Calculated properties

compound; space group; method; result
Pu6P5Cl; C2/m, monoclinic; r²SCAN; "average Bader volume of Pu 21.2 Å3; average Bader volume of P 26.7 Å3; average Bader volume of Cl 22.8 Å3"
Sc2S; P4/nmm, tetragonal; r²SCAN; "elastic shear modulus 50.1 GPa; Young's modulus 124 GPa; lateral contraction ratio ν 0.24; ρ_calc 3.28 g/cm3; bulk modulus under hydrostatic loading 76.8 GPa; universal anisotropy index (5G_V/GR + KV/KR − 6) 0.68"